First-principles data

Task: estimate the HSE result for CaCd₃O₄ in Pm3̄m, #221.
Answer: calculated energy gap 1.26 eV